Computed values

polar o-ZrO2 with 12.5% of the cations replaced by Sc and 3.12% of the O sites left vacant as compensation, film orientation (111), biaxial strain 0%, alloy model: one Zr28Sc4O62 SQS, domain state: single, tensor axes: 1 = long axis, 3 = P direction from the fluorite reference by r²SCAN+rVV10 (remark: the polar phase is strongly distorted) → clamped-ion elastic stiffness constant c33 431 GPa